First-principles data

## amorphous SiO2 with 4.1 F per nm², etch step (*O)2SiF2 + HF(g) + NH3(g) → (*O)SiF3 + *OH + NH3(g) (HF breaking the Si-O back bond, with NH3 as the proton's relay), at the Si that starts bonded to F at 1.56, F at 1.58, O at 1.60 and O at 1.61 Å, whose 1.61 Å bond breaks, 1.45 nm² cell
HSE06-D3(BJ)//r2SCAN+rVV10 with a CCSD(T) cluster correction results
remark: r2SCAN+rVV10 missed its lab check on barriers; a barrierless path may exist; a higher saddle may lie on the way; one patch of a glass that a learned potential made; one site of one small amorphous model; the saddle covers only a later part of the step; the saddle covers only part of the step; the surface is metastable, as it has a lower form
reverse barrier from the adsorbed products: 0.16 eV

## Ir3 Si5 Y2 (Ibam, no. 72), DFT-r2SCAN optimised structure, c0 < a0 < b0
r²SCAN results
ballistic conductance per unit area across the (111) plane: 0.273 ×10¹⁵ S/m²

## perovskite BaTiO3 with 1 Ba replaced by Mg in a supercell of 8 formula units, unstressed P4mm structure, pseudo-cubic axes ordered a ≤ b ≤ c
GGA-PBEsol results
remark: the same calculation in PBEsol on the r2SCAN+rVV10 structure missed its lab check
ε∞,aa: 6.04
clamped-ion permittivity along the b axis: 6.04
optical dielectric constant along the c axis: 5.31

## the gas-phase dissociative ionization e⁻ + NbS → Nb⁺ + S + 2 e⁻
CCSD(T)//ωB97X-D3(BJ) results
remark: not checked against measurements; a large triples correction; an atom's spin-orbit lowering may be too small
reaction threshold energy from thermochemistry at 0 K: 12.24 eV

## amorphous In-Ga oxide (In:Ga = 3:1), O atom (bonded to 4 In; 2.93 Å from the defect) at an O vacancy holding one H (charge +1; as H on metal; the missing O was bonded to 4 In; nearest metals In at 2.0 Å, In at 2.4 Å, In at 2.5 Å, In at 2.6 Å and In at 3.2 Å)
r²SCAN results
remark: not checked against measurements; a learned potential made the glass; without the cell's charged background, about 0.2 eV higher per unit of positive charge; with the core hole its sign may differ
initial-state O 1s core-level shift (CLS) from the mean O binding energy in the defect-free film: 0.04 eV
defect-induced initial-state shift in the O 1s binding energy of the same atom: 0.13 eV

## Si(100)-2×1 surface with one NH2 and one H per dimer and all NH2 groups aligned on one side of the row, reaction N-H* + GaMe3 → N-GaMe2* + CH4 (first ligand exchange), cell area 1.18 nm²
rev-vdW-DF2//r2SCAN+rVV10 results
remark: not checked against measurements
energy change on reactant adsorption (adsorbed minus separated): -0.91 eV
net energy change from isolated reactants to isolated products: -1.37 eV
E(adsorbed products before desorption) − E(separated reactants): -1.54 eV
ΔE_des (gaseous product): 0.17 eV

## gas-phase dissociative ionization e⁻ + ZnMeCl → ZnCl⁺ + CH3 + 2 e⁻
ωB97M-V//ωB97X-D3(BJ) results
remark: not checked against measurements
reaction threshold energy from thermochemistry at 0 K: 12.10 eV

## P-3m1 Pt2Al3(01-12) with one adsorbed C atom per cell, lateral cell area of 151 Å²
PBEsol + SOC + Boltzmann transport results
remark: the same calculation in r2SCAN missed its lab check on pure metals
1 - p (0 for a specular surface): 0.831
excess resistivity × film thickness per surface, thick-film limit, mean over current directions: 24.82 μΩ cm nm
excess resistivity × film thickness per surface, thick-film limit, for current flow along [2-1-10]: 20.73 μΩ cm nm
excess resistivity × film thickness per surface, thick-film limit, for current flow along [01-1-1]: 28.88 μΩ cm nm
defect cross-section for diffuse scattering: 43.4 Å²
defect-induced increase in the resistivity-thickness product, scaled to a defect density of 1 nm⁻²: 12.96 μΩ cm nm